Simulation summary

asymmetric Σ3 [1-10] tilt boundary of a (77-8)/(-1-14) bicrystal of bcc Ta by r2SCAN + Landauer transport (remark: this method missed its lab check; may not be converged) => Sharvin-corrected specific resistance 0.452 fΩ m², electron reflection coefficient R (mean), (77-8) side incidence 43.4 %, electron reflection coefficient R (mean), (-1-14) side incidence 44.6 %, ballistic Landauer conductance per unit area 0.9723 ×10¹⁵ S/m²
CH2CCHCCH* dissociation into CH2CCHC* and CH* on the Al-terminated θ-CuAl2(001) surface by harmonic transition-state theory on rev-vdW-DF2 (remark: this method missed its lab check on barriers) => log10 of the forward rate coefficient in s⁻¹ at 200 °C 2.0, log10 of the forward rate coefficient in s⁻¹ at 300 °C 3.9, log10 of the forward rate coefficient in s⁻¹ at 400 °C 5.3, log10 of the reactive sticking probability at 300 °C 0.0
hydroxylated m-HfO2(-111) with terminal and bridging OH coverages of 2.3 and 2.3 nm⁻², surface Hf atom (bonded to 6 O, and to F of the adsorbate; 1.9 Å below the adsorbate-free surface's top heavy atom) beside intact adsorbed CF4, coverage 0.76 per nm² by r2SCAN ΔSCF on r2SCAN+rVV10 geometries (remark: its lab check passed, but had no case like this; its calibration, in a metal, may not carry over; less sure for a transition metal in a compound) => BE(Hf 4f7/2) relative to E_vac of the surface prior to adsorption (single-line experimental calibration) 21.54 eV
electron-induced dipolar dissociation of gaseous TaHCl into Cl⁻ and TaH⁺ by B2GP-PLYP-D3(BJ)//ωB97X-D3(BJ) (remark: not checked against measurements; a ground state's spin is unsure) => thermodynamic threshold (T = 0 K) 8.53 eV
fluorinated rutile GeO2(110), with 5.6 terminal F and 5.6 bridging F per nm², etch step *GeF2 + HF(g) → *GeF2-F + H (on 1 O) (HF splitting its H-F bond), at a site with one Ge that starts bonded to O at 1.84, O at 1.84, O at 1.86, O at 1.86, F at 1.92 and F at 1.92 Å, 1.07 nm² cell by r2SCAN+rVV10 (remark: not checked against measurements; other bonds change too; sensitive to the slab's thickness) => barrier height ΔE‡ above the adsorbed pre-reaction complex 2.02 eV, barrier height relative to the separated reactants 1.66 eV
isolated neutral Zr–Lu atom pair, lowest electronic state found, head-on collision, by centre-of-mass energy by scalar-relativistic LDA (remark: not checked against measurements) => minimum approach distance at an energy of 1000 eV 0.692 Å, minimum approach distance at an energy of 3000 eV 0.513 Å
bilayer of WSSe (S-W-Se from the bottom) midway between AbA BaB and AbA CbC stacking, sites lettered from the bottom, anions in capitals by rev-vdW-DF2 (remark: not checked against measurements; sensitive to the choice of valence shells) => E − E(AbA BaB) 24.06 meV per unit cell, interlayer spacing d (between the facing atomic planes) 3.255 Å
gas-phase DEA reaction SnClBr2 + e⁻ → SnClBr⁻ + Br by ωB97M-V//ωB97X-D3(BJ) (remark: not checked against measurements) => thermodynamic threshold (T = 0 K) -0.34 eV
intermediate in the aqueous cleavage of the Si-O bond of Si(OH)3-OSiH3 (a cluster model of SiO2) by water (helped by ethylenediamine), 3 further explicit waters, etchant at 1 mol/L, associative path; at this point: adduct by ωB97M-V/SMD//B3LYP-D4 => Si-O Wiberg bond order (bond to the leaving group) 0.49, IAO-derived charge of the silicon center 1.85 e, intrinsic atomic orbital (IAO) charge of the departing oxygen -1.02 e
SiH3CH3(ads) → SiH2CH3(ads) + H(ads) on Si-terminated PtSi(011) (axes b < a < c) by RPBE//rev-vdW-DF2 => saddle-point energy with respect to the gaseous reactant 0.59 eV
silicon-I, Ni_i-Al_Si complex, charge 0, spin 1/2, about Cs symmetry, nucleus: Ni with 5 Si at 2.31 to 2.38 Å and 1 Al at 2.36 Å, part of the defect and with the most spin by DD-PBE0 on HSE06 geometries => local spin population from Voronoi analysis 0.260 electrons
initially bare α-Al2O3(0001), after replacing 5.1 O per nm² by 2 Br each, 1.37 nm² cell by r2SCAN+rVV10 (remark: a rebuilt layer, which a real surface needn't reach) => mean net atomic charge (Bader) of added Br with 1 Al neighbours -0.78 e, mean Br-Al bond length for added bromine bonded to 1 Al 2.264 Å
aqueous [In(C3H5NO2S)(H2O)4]⁺ ion, distorted octahedral, singlet, ligand bound by 1 amine N and 1 thiol S; ligand, in any protonation state: L-cysteinate by B3LYP-D4/C-PCM with no outer waters => distance from the In center to the coordinated amine nitrogen 2.283 Å, bond length from In to the ligand's thiol S 2.453 Å, shortest In–OH2 bond length 2.264 Å, maximum In–O(water) bond length 2.303 Å
bixbyite In2O3 in Ia-3, Ge on In's site next to N on O's site, charge +1, spin 1/2, on the In site with 6 O at a mean 2.18 Å, about C1 symmetry, nucleus: In with 5 O at 2.14 to 2.22 Å and 1 N at 2.21 Å, 2.21 Å from the atom with the most spin by r2SCAN on HSE06 geometries (remark: this charge is never the stable one; the isotropic part lacks core polarization) => indium-115 isotropic HFC constant -163 MHz, anisotropic ¹¹⁵In hyperfine interaction constant b (A∥ = a + 2b) -1.36 MHz
gas-phase reaction TiBr4 → TiBr3 + Br by a collision-limit estimate on ωB97M-V//PBE0-D3(BJ) with Lindemann falloff (remark: not checked against measurements; unsure, as CCSD(T) disagrees) => log10 of the upper limit to the rate constant in s⁻¹ at 300 °C in 100 Pa of N2 -9.1
non-crystalline In-Zn oxide of metal composition In:Zn = 1:2, Zn atom (bonded to 4 O at 1.91 to 2.08 Å) (the higher in coupling of 2 such), defect-free, quenched sample 2 by r2SCAN with semicore states (remark: such values missed their lab check; a learned potential made the glass) => ⁶⁷Zn quadrupolar coupling constant C_Q 23.4 MHz
isolated neutral Y–Ta atom pair, lowest electronic state found, relative to the separate atoms by scalar-relativistic CCSD(T) (remark: not checked against measurements) => energy relative to the separated atoms at R = 0.4 Å 6598.1 eV, energy relative to the separated atoms at R = 0.45 Å 4648.0 eV, energy relative to the separated atoms at R = 0.5 Å 3298.4 eV, energy relative to the separated atoms at R = 0.6 Å 1721.1 eV, energy relative to the separated atoms at R = 0.7 Å 974.9 eV, energy relative to the separated atoms at R = 0.8 Å 583.7 eV
a-InGaZnO (In:Ga:Zn = 1:2:1), Ga atom (bonded to 5 O; 2.71 Å from the defect) at an O vacancy holding one H (charge +1; as H on metal; the missing O was bonded to 1 Ga and 3 Zn; nearest metals Zn at 1.7 Å, Zn at 1.9 Å, Zn at 2.1 Å, Ga at 2.7 Å and In at 3.5 Å) by r2SCAN (remark: not checked against measurements; a learned potential made the glass; without the cell's charged background, about 0.2 eV higher per unit of positive charge; with the core hole its sign may differ) => initial-state gallium 1s core-electron binding energy minus its mean value in the film without defects -0.02 eV, defect-induced initial-state shift in the Ga 1s binding energy of the same atom 0.55 eV
splitting of surface-bound RhI into adsorbed rhodium and iodine atoms on Rh(111) by rev-vdW-DF2 => Rh–I distance in the transition state, breaking bond 3.40 Å, magnitude of the TS imaginary frequency with the slab atoms held fixed 51 cm⁻¹, total net Bader charge of the adsorbed species in the TS geometry -0.02 e, ZPE correction to Ea,fwd 0.00 eV
a-Si3N4 slab terminated by NH2 (4.3 nm⁻²) and NH (4.3 nm⁻²), reaction Ru(tmm)(CO)3 → Ru(tmm)(CO)2* + CO (Ru(tmm)(CO)3 = tricarbonyl(trimethylenemethane)ruthenium), 1.16 nm² cell by r2SCAN+rVV10 (remark: its edge-sharing tetrahedra may be unusually reactive; one patch of a glass that a learned potential made; the slab has a lower form) => Ru–N bond length of the newly formed bond in the product 2.26 Å
antipolar orthorhombic (Pbca) HfO2 with Ce on 12.5% of the cation sites, with the dopants clustered on neighbouring sites, stress-free, Hf28Ce4O64 cell by LDA => minimum pseudocubic lattice parameter 5.011 Å, intermediate edge length of the pseudocubic cell 5.057 Å, largest of the three pseudocubic cell lengths 5.210 Å
gaseous Ru(Me-amd)2(CO)⁻, doublet, rearranged, anion of: carbonylbis(N,N'-dimethylacetamidinato)ruthenium by ωB97X-D3(BJ) => stockholder (Hirshfeld) charge on Ru 0.26 e, Ru Hirshfeld spin population 0.92
non-crystalline In-Ga oxide of metal composition In:Ga = 3:1, O atom (neighbours In at 2.07 Å (which has 6 O), In at 2.10 Å (6 O), In at 2.10 Å (5 O); 2.62 Å from the defect) at interstitial H (charge -1; as H on metal; nearest metals In at 1.8 Å, In at 2.1 Å, In at 3.1 Å, In at 3.5 Å and In at 3.7 Å) by LAK ΔSCF on r2SCAN geometries (remark: not checked against measurements; a learned potential made the glass; usually not the lowest form at this charge; without the cell's charged background, about 0.2 eV higher per unit of positive charge) => ΔEB(O 1s) with respect to the pristine-film O average -0.77 eV
the reaction SiCl2F2* → SiCl2F* + F* on Si-terminated tetragonal WSi2(112) by rev-vdW-DF2 => F–Si distance in the transition state, breaking bond 1.82 Å, magnitude of the TS imaginary frequency with the slab atoms held fixed 142 cm⁻¹, total net Bader charge of the adsorbed species in the TS geometry -0.61 e, ZPE correction to Ea,fwd -0.05 eV
otherwise H-terminated 4H-SiC(0001) with bilayer steps, reaction NH3(g) → NH2* + H* (dissociative adsorption; NH2 goes to the Si atom and H to the C atom) at an atom of a step's edge and a top atom bonded to it (bare C and bare Si), 2.62 nm² cell by transition-state theory on rev-vdW-DF2//r2SCAN+rVV10 (remark: r2SCAN+rVV10 missed its lab check on barriers) => log10[k(1100 °C)/s⁻¹], starting from the adsorbed state 10.8, log10[k(1350 °C)/s⁻¹], starting from the adsorbed state 11.1, log10[k(1600 °C)/s⁻¹], starting from the adsorbed state 11.4
amorphous In-Ga-Zn oxide (In:Ga:Zn = 1:1:4), Zn atom (neighbours O at 1.90, 1.94 and 2.04 Å; nearest metal Ga at 2.87 Å; 1.99 Å from the defect) at an O vacancy (charge +1; the missing O was bonded to 1 In, 1 Ga and 2 Zn; nearest metals Ga at 1.8 Å, Zn at 2.0 Å, In at 2.5 Å, Zn at 2.6 Å and Ga at 3.2 Å) by LAK on r2SCAN geometries (remark: a learned potential made the glass; this form is never the stable one in HSE06) => atomic s spin population ρs in the PAW sphere 0.013 electrons, atomic p spin population (PAW sphere) 0.030 electrons, on-site d spin population (PAW sphere) 0.018 electrons
self-trapped holes (a peroxide at charge +2) in amorphous In-Zn oxide (In:Zn = 2:1), on atoms within a few Å of an O site at the top of the valence band, originally bonded to Zn at 1.88 Å, Zn at 1.90 Å, In at 2.05 Å, Fermi level at the conduction band minimum, against the perfect film by r2SCAN (remark: a learned potential made the glass; not checked against measurements, and a related check on crystals missed; a single hole may be bound too weakly; one site in one model; includes a lasting rearrangement of the glass; a lower form of another sort isn't counted; the holes would rather be in the valence band) => E_f (q = +1) 1.20 eV
β-Ga2O3 in C2/m, Cl on O's site next to N on O's site, in its lowest form at each charge by r2SCAN (remark: its two charges lie on unlike sites or axes; not checked against measurements) => (+1/0) level relative to the valence band maximum 1.09 eV, shift per unit pressure of the (+1/0) defect level measured from the valence band edge, ET − EV 4 meV/GPa, ∂(E_CBM − ε(+1/0))/∂P 41 meV/GPa
MgO in Fm-3m, vacancy of Mg next to a vacancy of Mg, in its lowest form at each charge by HSEsol (remark: the pair may not be bound; the supercell may bias an open shell's anisotropy; not checked against measurements) => lowest principal value of the elastic dipole tensor for q = -3, EF = E_VBM (positive = expansive) 8.4 eV, intermediate principal value of the elastic dipole tensor (positive = expansive) for charge state -3, Fermi level at the VBM 11.5 eV, highest elastic dipole principal value for the defect with charge -3, Fermi level at the top of the valence band (expansion positive) 13.0 eV
gas-phase dissociative ionization e⁻ + SiMe3(O2CH) → SiMe3 + O2CH⁺ (rearranged) + 2 e⁻ by CCSD(T)//ωB97X-D3(BJ) (remark: not checked against measurements) => thermodynamic threshold (T = 0 K) 12.94 eV
amorphous InGaZnO4 (a-InGaZnO4), In atom (bonded to 5 O; 3.74 Å from the defect) at interstitial H (charge -1; as a hydroxyl; nearest metals Ga at 2.5 Å, Ga at 2.7 Å, In at 2.7 Å, Zn at 2.7 Å and Ga at 2.8 Å) by r2SCAN (remark: not checked against measurements; a learned potential made the glass; it may ionize in a larger cell; metals trap two of the electrons, and in HSE06 such forms are almost never as stable as charge +1; includes a lasting rearrangement of the glass; without the cell's charged background, about 0.2 eV higher per unit of positive charge; with the core hole its sign may differ) => initial-state indium 1s core-electron binding energy minus its mean value in the film without defects 0.10 eV, defect-induced initial-state shift in the In 1s binding energy of the same atom -0.01 eV
(101) surface of α-cristobalite SiO2 with an areal chlorine density of 4.9 nm⁻², HfCl4 adsorbed, 1.63 nm² cell by transition-state theory on optB88-vdW//r2SCAN+rVV10 (remark: not checked against measurements) => common logarithm of k_des in s⁻¹ for the molecularly adsorbed species leaving intact at 150 °C 12.1, common logarithm of k_des in s⁻¹ for the molecularly adsorbed species leaving intact at 250 °C 12.9